First-principles data

Crystal	Symmetry	Case	Theory	Remark	Result
Zr3US4Se4	Pm, no. 6	-	DFT-r2SCAN	-	largest spin moment on one atom 1.886 μB; energy of mixing from USSe and ZrSSe in the Pnma structure 24.54 meV/atom
potassium uranium fluoride KUF6	R-3, no. 148	-	DFT-r2SCAN	-	net magnetic moment 0.12 μB per atom
YbCuAs2	P4/nmm	(100) surface, 3.9 Å film	HSEsol	doubtful: it includes the strain energy of another functional's geometry	surface energy 0.81 J/m²
intermetallic NbPt6Ga	P4/mmm, no. 123	-	DFT (LDA)	-	density of states within about 0.4 eV of the Fermi level 0.479 states/eV per atom
intermetallic YAu4	C2/m, no. 12	-	DFT-PBEsol	doubtful: it relaxed to a cell whose proportions differ from the given one's by over 8%	volume 18.5 Å³ per atom
Y2Hf2N3	C2/m	(001) surface, 5.5 Å film	DFT-HSE06	-	density of states within about 0.2 eV of the Fermi level 0.510 states/eV per atom
Na2TiTeO6	R-3	-	DFT-PBEsol	-	volume 11.1 Å³ per atom
ordered In0.2Ga0.8P (11-20) surface	R3m, no. 160	7.8 Å thin film	DFT (LDA)	doubtful: it includes the strain energy of another functional's geometry	surface energy 0.88 J/m²
intermetallic Nb4Ru5Zn	P4/mmm, no. 123	neutral niobium on the ruthenium site (NbRu) (next to 8 Nb and 6 Ru), 40-atom supercell, elemental reference states	BEEF-vdW	doubtful: it includes the strain energy of another functional's geometry	formation energy -0.19 eV
HfTiNbSn	-	(110) film, about 12 Å thick, with Pb for the outermost Sn	rMS-RPBEl	-	theoretical band gap 0.00 eV
Sc5As4Se	Immm, no. 71	neutral vacant scandium site (VSc) (site 2 of 3), 30 atoms/cell	DFT-PBEsol	-	density of states within about 0.4 eV of the Fermi level 0.213 states/eV per atom
lithium calcium silver phosphide Li2CaAg2P2	R-3m, no. 166	(10-11) surface plane, 3.6 Å thin film	MS-B86bl	-	ionization potential 2.95 eV
intermetallic Ti3Al2	R-3m, no. 166	niobium substitutional on titanium (NbTi) (next to 7 Al and 7 Ti), 1 out of 21	DFT-r2SCAN	-	substitution energy 0.31 eV
intermetallic FeCoNi2 (10-10) surface	P-3m1, no. 164	6.4 Å thin film	DFT-HSE06	-	theoretical band gap 0.00 eV
SrTaNO2	Pmc21	-	DFT-r2SCAN	-	lattice constant a 3.980 Å; lattice constant b 5.785 Å; lattice constant c 5.776 Å; density 7.856 g/cm³; mean distance to the nearest neighbour 2.093 Å; mean distance from Sr to its 12 nearest neighbours 2.870 Å
nickel telluride Ni8Te	I4/mmm, no. 139	-	DFT-PBEsol	-	net magnetic moment 0.17 μB per atom